Computed values

With ωB97M-V/SMD//B3LYP-D4 with no outer waters, we obtain for [BF3(OH)]⁻ in aqueous solution (tetrahedral, singlet) a B–F Wiberg bond index of 0.69 and a Wiberg index for the boron–hydroxide bond of 0.83.